First-principles data

Calculations on a free-standing 2D crystal of Al3BP4 with r2SCAN (remark: doubtful: it includes the strain energy of another functional's geometry) yield a mixing enthalpy ΔH_mix with respect to BP and AlP in the same 2D structure of 144.9 meV per atom.